Computed values

MgVN$_{2}$(10-10) surface (space group R-3m), 6.7 Å thick
functional: HSE06
theoretical electronic band gap: 0.71 eV

TaPd$_{5}$Zn$_{4}$(110) surface (space group P4/mmm), 4.0 Å thick
functional: HSE06
theoretical electronic band gap: 0.00 eV

La$_{2}$WN$_{4}$(010) surface (space group Fddd), 10.6 Å thick
functional: r²SCAN
theoretical electronic band gap: 1.52 eV

Au$_{2}$Sb (space group P6$_{3}$/mmc)
functional: PBEsol
theoretical electronic band gap: 0.00 eV